Simulation summary

When HgZnGe2As4 (I-4) is calculated with r2SCAN meta-GGA, the shear modulus is 37 GPa and the Young's modulus is 93 GPa.